| Formula | Symmetry | System | Theory | Remark | Result |
|---|---|---|---|---|---|
| Pd5Al3 intermetallic | Pbam | at the r2SCAN equilibrium geometry, lattice constants ordered c < a < b | LAK | - | ballistic conductance per area (across the (001) plane) 0.471 ×10¹⁵ S/m²; ballistic conductance per area (across the (100) plane) 0.402 ×10¹⁵ S/m²; ballistic conductance per area (across the (010) plane) 0.424 ×10¹⁵ S/m²; ballistic conductance per area (across the (110) plane) 0.400 ×10¹⁵ S/m²; ballistic conductance per area (across the (101) plane) 0.439 ×10¹⁵ S/m²; ballistic conductance per area (across the (011) plane) 0.473 ×10¹⁵ S/m² |
| the gas-phase reaction Sn(iPr)Cl3 → SnHCl3 + propene | - | - | r²SCAN-D4//PBE0-D3(BJ) | not checked against measurements | reaction enthalpy at 298 K 127.4 kJ/mol |
| a-HfO2 (6.7 OH/nm²) | - | reaction [C6H13S]* + Hf(NMe2)4 → NMe2* + [C6H13S]Hf(NMe2)3 (Hf(NMe2)4 = tetrakis(dimethylamido)hafnium) at a full inhibitor layer of hexanethiol (bound by HexSH + OH* → C6H13S* + H2O; 4.2 per nm²), 1.19 nm² periodic slab, gas held at 10 Pa | transition-state theory on HSE06-D3(BJ)//r²SCAN+rVV10 | not checked against measurements; from a constrained structure, not a true saddle; in the adsorbed product the ligand only bridges to the surface; one patch of a glass that a learned potential made; the constraint may raise the top; the products lie above the transition state; the separated products may be too high; with estimated vibrations | log10 of the net rate per site in s⁻¹, ignoring competing reactions (150 °C) -26.0; log10 of the net rate per site in s⁻¹, ignoring competing reactions (250 °C) -22.5; log10 of the net rate per site in s⁻¹, ignoring competing reactions (350 °C) -20.2 |
| InGaZnO4 in the amorphous state | - | In atom (bonded to 5 O; 3.90 Å from the defect) at an O vacancy holding one H (charge -1; as H on metal; the missing O was bonded to 1 In, 1 Ga and 2 Zn; nearest metals Ga at 2.0 Å, In at 2.1 Å, Zn at 2.3 Å, Zn at 2.4 Å and In at 3.6 Å) | r2SCAN | such values missed their lab check, which had only other elements; a learned potential made the glass; it may ionize in a larger cell; metals trap two of the electrons, and in HSE06 such forms are almost never as stable as charge +1 | quadrupole coupling C_Q of ¹¹⁵In 157 MHz; field-gradient asymmetry η 0.56 |
| Rh (rhodium) | Fm-3m | He hopping between interstitial positions | PBEsol + harmonic transition-state theory on rescaled r²SCAN geometries and vibrations | not checked against measurements; rough, as the barrier is comparable to kT; most of the impurity would be trapped at vacancies, so a measured diffusivity would be lower | log10 of the diffusivity in m²/s (100 °C) -10.1; log10 of the diffusivity in m²/s (400 °C) -8.9; log10 of the diffusivity in m²/s (800 °C) -8.4; activation energy of diffusion (Arrhenius slope at 400 °C) 0.20 eV; log10 of the diffusion prefactor D0 in m²/s (400 °C) -7.4 |
| MoF6(ads) → MoF5(ads) + F(ads) on Mo(110) at a B precoverage of 23.2 nm⁻² | - | cell cross-section 1.12 nm^2 | RPBE//rev-vdW-DF2 | only an estimate, as no saddle converged; the clean surface's value is doubtful | energy of the transition state less that on the clean surface, both relative to the gas 0.96 eV |
| Hf0.5Zr0.5O2:Sb (12.5 cat%) in the monoclinic P21/c phase with compensating V_O on 3.12% of sites | - | unstressed, disorder represented by a single Hf14Zr14Sb4O62 quasirandom cell | r²SCAN+rVV10 | - | mean Born effective charge of Sb 4.22 e; mean Born effective charge of Hf 5.23 e; mean Born effective charge of Zr 5.35 e; mean Born effective charge of O -2.66 e |
| first transition state in the aqueous cleavage of the Si-H bond of Si(SiH3)(CH3)(OH)-H (a cluster model of silicon with carbon) by F⁻ | - | 3 further explicit waters, etchant at 1 mol/L, associative path; at this point: Si-F forms | B3LYP-D4/C-PCM | - | Si-H distance (bond to the leaving group) 1.479 Å; magnitude of the imaginary frequency 47 cm-1; Si-F distance (forming bond) 2.274 Å; angle between the forming bond and the bond to the leaving group 77 degrees |
| a-SiO2 (4.1 OH/nm²) | - | tricarbonyl(trimethylenemethane)ruthenium adsorbed on a full inhibitor layer of (dimethylamino)trimethylsilane (bound by SiMe3(NMe2) + H* → SiC3H9* + C2H7N; 2.8 per nm²), simulation cell cross-section 1.45 nm² | transition-state theory on HSE06-D3(BJ)//r²SCAN+rVV10 | not checked against measurements; one patch of a glass that a learned potential made; the slab has a lower form; with estimated vibrations | log10 of the rate constant of molecular desorption in s⁻¹ (150 °C) 12.1 |
| ZrN (zirconium nitride) | Fm-3m | Ru impurity, element-rich limits at μi = μi(pure element) or where a vacancy formation energy reaches zero, other compounds neglected | optB86b-vdW on r²SCAN geometries | the same calculation in r2SCAN missed its lab check | equilibrium activation energy of diffusion by N vacancies, from its most stable site (Zr-rich) 3.09 eV; equilibrium activation energy of diffusion by N vacancies, from its most stable site (N-rich) 10.53 eV |
| dissociation step *CH3C(C)C(CH)O → *CH3C(C)CO + *CH on the (0001) facet of Ru | - | - | r²SCAN+rVV10//rev-vdW-DF2 | the same calculation in rev-vdW-DF2 missed its lab check | activation barrier from the adsorbed reactant 0.46 eV |
| hexafluorobutadiene adsorbed on bare Ni(111) | - | undissociated, 1.20 molecules/nm² | r²SCAN+rVV10 | this method missed its lab check | adsorption energy (negative if bound) -2.19 eV |
| scission of PtCl2(CO)* into PtCl(CO)* and Cl* on the (011) face of PtSi terminated by Si (axes b < a < c) | - | - | r²SCAN+rVV10//rev-vdW-DF2 | the same calculation in rev-vdW-DF2 missed its lab check; the saddle is mainly another motion than the bond's breaking; further bonds break past the saddle | activation barrier from the adsorbed reactant 0.01 eV |
| gas-phase reaction SnMe(NMe2)3 + H2O → SnMe(NMe2)2(OH) + HNMe2 | - | - | r²SCAN-D4//PBE0-D3(BJ) | not checked against measurements | reaction enthalpy at 298 K -32.4 kJ/mol |
| Ir (iridium) | Fm-3m | unsupported (111) film with a thickness of 0.67 nm, made, 3 atomic layers thick, top surface covered by an ordered nitrogen overlayer at 7.8 atoms nm⁻², T = 300 K, current ∥ [10-1] | PBEsol on rescaled r²SCAN geometries | not checked against measurements | ballistic conductance per width 11.5 G₀/nm; ballistic conductance per cross-sectional area 1.34 ×10¹⁵ S/m²; ratio to the bulk's ballistic conductance per area 0.654; ratio to the bulk's conductivity (at the same constant relaxation time) 0.409; ratio to the clean film's ballistic conductance (along the same crystal direction) 0.627 |
| Al0.67Sc0.33N:B (12.5 cat%), layered hexagonal structure with the layers fixed flat | - | unstressed, disorder represented by a single Al26Sc16B6N48 quasirandom cell | LDA | not checked against measurements | lattice constant a 3.340 Å; lattice constant c 4.357 Å |
| H-covered Si(001)-2×1, calculated in a cell of four dimers | - | reaction H* + H* → H2(g) (recombinative desorption) at the two atoms of one dimer (Si-H and Si-H), periodic surface cell, 1.18 nm² | rev-vdW-DF2//r²SCAN+rVV10 | not checked against measurements | reaction energy (to the separated products) 1.96 eV; reaction energy (to the adsorbed products, before desorption) 1.91 eV; desorption energy of the gaseous product 0.06 eV |
| interfacial Mn in the Cu(111)/N-TiN(111) coincidence interface (N-terminated TiN) | - | 1 solute per 0.66 nm², 4:3 surface unit cell match, twist angle 30°, TiN strain -2.4% and -2.4% | PBEsol | not checked against measurements; an idealized interface, with no sites tried inside the TiN | segregation energy from a substitutional site in bulk Cu (negative if bound) (most stable site) -0.79 eV |
| second transition state for hydrolysis of the Si–N bond in the SiBN cluster model Si(NH2)3-NHBH2 in water | - | 3 further explicit waters, in pure water, associative path; at this point: Si-O forms and H transfer | ωB97M-V/SMD//B3LYP-D4 | - | Si-N Wiberg bond order (bond to the leaving group) 0.64; intrinsic atomic orbital charge on the central Si 1.75 e; intrinsic atomic orbital charge on the leaving N -0.91 e; Si-O Wiberg bond order (forming bond) 0.13 |
| hydroxylated (111) surface of bixbyite-type In2O3 with a bridging OH coverage of 3.4 nm⁻² | - | Si atom (in C3H9Si; bonded to 3 C, and to O of the surface) of the adsorbed product of the step O-H* + SiMe3(NMe2) → O-SiMe3* + HNMe2, adsorbed at an areal density of 0.56/nm² | PBEsol ΔSCF on r²SCAN+rVV10 geometries | its lab check passed, but had no case like this; the product may have lower forms | core-level Si 2p3/2 binding energy (from the vacuum level of the adsorbate-free surface, calibrated to one measured line) 104.81 eV |
| Si-terminated (112) slab of tetragonal MoSi2 with Hf substituted at one Si site 2.5 Å below the surface | - | - | rev-vdW-DF2 | - | height of Hf above the clean surface's top atoms -2.39 Å; displacement of Hf from the lattice site 0.15 Å; distance from Hf to the nearest Si 2.64 Å; distance from Hf to the nearest Mo 2.69 Å; Bader charge of Hf 1.23 e; largest displacement of a host atom 0.42 Å |
| gaseous Sn(OH)(acac)⁺ | - | doublet, cation of: (acetylacetonato)(hydroxo)tin | ωB97X-D3(BJ) | - | Hirshfeld charge on the Sn atom 0.65 e; Hirshfeld charge on the hydroxo ligand -0.23 e; Hirshfeld charge on the acetylacetonato ligand 0.58 e; Hirshfeld spin population on the Sn atom 0.01; Hirshfeld spin population on the hydroxo ligand 0.03; Hirshfeld spin population on the acetylacetonato ligand 0.96 |
| CaNiGeH | P4/nmm | r2SCAN structure | HSE06 | - | mean Fermi velocity 7.52 ×10⁵ m/s |
| β-Si3N4(0001) surface with 6.0 NH2/nm² and 6.0 NH/nm² | - | reaction N-H* + SiH(NMe2)3 → N-Si(NMe2)3* + H2 (first ligand exchange), periodic surface cell, 1.50 nm² | rev-vdW-DF2//r²SCAN+rVV10 | not checked against measurements | adsorption energy before reaction (negative if bound) -0.53 eV; reaction energy (from the separated reactants to the separated products) -0.57 eV; reaction energy (from the separated reactants to the adsorbed products, before desorption) 0.00 eV |
| free pair of neutral titanium and germanium atoms | - | head-on approach along the lowest potential curve found, at the stated c.m. energy | scalar-relativistic r²SCAN | not checked against measurements | distance of closest approach (at 300 eV) 0.757 Å; distance of closest approach (at 1000 eV) 0.530 Å; distance of closest approach (at 3000 eV) 0.3689 Å |
| gas-phase dissociative ionization e⁻ + InMe2(nBu) → InMe(nBu) + CH3⁺ + 2 e⁻ | - | - | B2GP-PLYP-D3(BJ)//ωB97X-D3(BJ) | not checked against measurements | thermochemical threshold energy at 0 K 12.42 eV |
| gaseous InMe(SiH3) | - | name: methyl(silyl)indium | ωB97M-V without VV10//ωB97X-D3(BJ) | - | dipole moment 0.93 D |
| HBr attack on a Zr(OH)3-OZr(OH)3 cluster representing ZrO2 with Zr–O bond rupture in aqueous medium | - | 3 more waters included explicitly, 1 mol dm⁻³ etchant with its components already associated, metal first takes up the new ligand | r²SCAN-D4/SMD//B3LYP-D4 | this method missed its lab check; the metal has fewer neighbors than in many solids, so may react far more easily than its film; the metal may hold too few waters; ωB97M-V's barriers on metals are below measured ones; forms with a further bridge, which can be much lower, were left out | Gibbs energy barrier at 25 °C (largest rise from the reactants or any minimum reached first) 45.3 kJ/mol; log10 of the Eyring rate per bond in s⁻¹ (25 °C, 1 mol/L of preassociated etchant) 4.9 |
| the gas-phase ligand exchange Co(CH2CHCH2)(CO)3 + AlH3 → CoH(CO)3 + AlH2(CH2CHCH2) | - | - | ωB97X-D3(BJ) | - | activation entropy at 298 K and 1 bar (from separated reactants, singlet path) -139.4 J/(mol K); zero-point contribution to the activation enthalpy (from separated reactants, singlet path) 3.7 kJ/mol |
| reaction HCN* → CN* + H* on Si-terminated ZrSi2(021) (axes c < a < b) | - | - | RPBE//rev-vdW-DF2 | not checked against measurements | reaction energy (each species adsorbed separately) -0.32 eV |
| CuAu-type NbIr | - | r2SCAN-optimized geometry | PBEsol + Boltzmann transport with a constant mean free path | the same calculation in r2SCAN missed its lab check; the lattice has imaginary phonons at 295 K in one or more functionals | apparent carrier density from the size of the mean Hall coefficient at 295 K 9.10 ×10²² cm⁻³; Hall mobility at 295 K per nm of mean free path 1.18 cm²/(V s) |
| otherwise hydrogen-terminated Ge(110) surface | - | reaction SiH2Cl2(g) → SiHCl2* + H* (dissociative adsorption) at two bonded surface atoms (bare Ge and bare Ge), periodic surface cell, 1.36 nm² | transition-state theory on rev-vdW-DF2//r²SCAN+rVV10 | r2SCAN+rVV10 missed its lab check on barriers | log10 of the rate of crossing the barrier in s⁻¹ (from the gas at 1 Torr, per free site, 300 °C) -4.1; log10 of the rate of crossing the barrier in s⁻¹ (from the gas at 1 Torr, per free site, 400 °C) -3.4; log10 of the rate of crossing the barrier in s⁻¹ (from the gas at 1 Torr, per free site, 500 °C) -2.8; log10 of the rate constant of crossing the barrier in s⁻¹ (from the adsorbed state, 300 °C) 4.0; log10 of the rate constant of crossing the barrier in s⁻¹ (from the adsorbed state, 400 °C) 5.1; log10 of the rate constant of crossing the barrier in s⁻¹ (from the adsorbed state, 500 °C) 6.0 |